Simulation summary

titanium orthosilicate in C2/m, no. 12 by r2SCAN → lattice constant a 9.571 Å, lattice constant b 3.701 Å, lattice constant c 7.278 Å, density 3.879 g/cm³, mean distance to the nearest neighbour 1.806 Å, β of the conventional cell 111.6 °